Computed values

At the r2SCAN level, a single Sr impurity in hydrogenated a-SiC with 42% H (charge 0, mean over cells) (remark: the glass is a bond-switching model) shows a total spin moment at the initial state (IS) of the hop of 0.0 Bohr magnetons, a nearest-neighbor distance of Sr in the initial state of migration of 2.50 angstrom and a strain energy of the amorphous host at the initial state of the hop of 3.38 eV.
According to HSE06, a Si vacancy near the interface of pseudomorphic Si0.5Ge0.5 on Si(001) (2.1 Å into the Si0.5Ge0.5 from interface 1, at a site bonded to 1 Ge + 3 Si) (remark: one site in one model) has a total spin moment in charge state -1 of 1 Bohr magnetons, a d_min(Si–Si) across the vacancy, q = -1 of 2.70 angstrom and a largest Hirshfeld atomic magnetic moment, on Si, in charge state -1 of 0.25 Bohr magnetons.
At the HSE06 level, paired Fe_W and O_Se substitutionals at adjacent sites in free-standing monolayer 2H-WSe2 (remark: may be a broken-symmetry spin state; such sites, shapes and spins missed their lab check) shows a total magnetic moment (spin only) in charge state +1 of 1 Bohr magnetons, a total magnetic moment (spin only) in charge state 0 of 2 Bohr magnetons and a total magnetic moment (spin only) in charge state -1 of 3 Bohr magnetons.
According to HSE06, oxygen vacancy with incorporated hydrogen near the interface between amorphous La2O3 and the amorphous SiO2 beneath it (6.0 Å into the amorphous SiO2 from interface 1) (remark: one site in one model) has a total spin moment in charge state 0 of 1 Bohr magnetons, a shortest bond distance from the H atom, to a neighbouring Si, charge state 0 of 1.463 angstrom, a partial charge of the hydrogen atom from intrinsic atomic orbitals, charge state 0 of -0.18 e and a largest Hirshfeld atomic magnetic moment, on Si, in charge state 0 of 0.64 Bohr magnetons.
At the HSE06 level, a Ge dangling bond with three O back-bonds plus an added F atom near the interface between GeO2 and Ge(111) (5.9 Å into the amorphous GeO2 from interface 2) (remark: one site in one model) shows a total spin moment in charge state 0 of 0.00 Bohr magnetons, a shortest bond distance from the F atom, to a neighbouring Ge, charge state 0 of 1.701 angstrom and a partial charge of the fluorine atom from intrinsic atomic orbitals, charge state 0 of -0.51 e.
According to HSE06, V_O + 2 F near the m-HfO2(001)/a-SiO2 interface (0.5 Å into the monoclinic HfO2 from interface 2) (remark: one site in one model) has a total spin moment in charge state 0 of 0.00 Bohr magnetons.
At the HSE06 level, a regular Ga atom (as a self-trapping site) near the interface of amorphous SiO2 on amorphous InGaZnO4 (2.0 Å into the amorphous InGaZnO4 from interface 1, at a site bonded to 4 O) (remark: one site in one model) shows a total spin moment in charge state 0 of 0.00 Bohr magnetons.
At the HSE06 level, vacant O site near the boundary between non-crystalline ZrO2 and non-crystalline Al2O3 (2.0 Å into the amorphous ZrO2 from interface 1, at a site bonded to 3 Zr) (remark: one site in one model) shows a total spin moment in charge state 0 of 0.00 Bohr magnetons and a d_min(Zr–Zr) across the vacancy, q = 0 of 3.18 angstrom.